First-principles data

At the HSE06 level, CuAu-ordered GaAlAs2 (space group P-4m2, No. 115) (at 4 GPa) shows a theoretical energy gap of 2.03 eV.